Computed values

With optB88-vdW, we obtain for a neutral O vacancy (site 2 of 2) in La2IrRhP2O2 (P-4m2) (32-atom cell, from the pure elements) (remark: doubtful: it includes the strain energy of another functional's geometry) an energy of formation of 5.65 eV.

With PET-OMat-S (machine-learned potential), we obtain for a neutral Ta vacancy (site 3 of 3) in Ta5WC6 (C2/m) (36-atom cell, from the pure elements) an energy of formation of 3.14 eV.

With rev-vdW-DF2, we obtain for a neutral Cd vacancy (site 5 of 5) in MgCd5Se2Te4 (P3m1) (36-atom cell, from the pure elements) (remark: doubtful: it includes the strain energy of another functional's geometry) an energy of formation of 3.08 eV.

With optB88-vdW, we obtain for a neutral missing Al atom (VAl) (7-fold site) in SrCu$_2$Al$_3$ (Cmcm) (relative to the pure elements, supercell of 24 atoms) (remark: doubtful: it includes the strain energy of another functional's geometry) an energy of formation of 1.54 eV.

With DFT (r2SCAN), we obtain for neutral N at an interstitial site (N$_{\mathrm{i}}$) in HgSb$_2$ (P$\bar{3}$m1) (27-site supercell, μ_Sb at the Sb-rich limit) an energy of formation of 1.90 eV.

Calculations on neutral Se on the S site (Se_S) (site 2 of 3) in GaAsS3Se (P1) (36-atom cell, from the pure elements) with DFT (PBEsol) yield an energy of formation of 0.16 eV.

With DFT (r2SCAN), we obtain for a neutral Ge-on-V antisite in V6WGe (Pm-3) (32-atom cell, from the pure elements) an energy of formation of 0.57 eV.

Calculations on a neutral As vacancy in Al3AsSb2 (I-4m2) (54-atom cell, from the pure elements) with DFT (r2SCAN) (remark: doubtful) yield an energy of formation of 4.22 eV.